First-principles data

formula; case; method; remark; ground-state Bader charge of Hf [e]; Bader charge on Hf in the core-hole state, including the charge of the hole [e]
HfO2(001) (monoclinic, hydroxylated, bridging OH at 7.6 nm⁻²); "surface Hf atom (bonded to 7 O; 1.4 Å below the adsorbate-free surface's top heavy atom) beside reacted XeF2 (split into Xe (with no bond to the surface) and 2 × F (on Hf)), coverage 0.95 per nm²"; r2SCAN on r2SCAN+rVV10 geometries; other products may be lower; 2.62; 2.76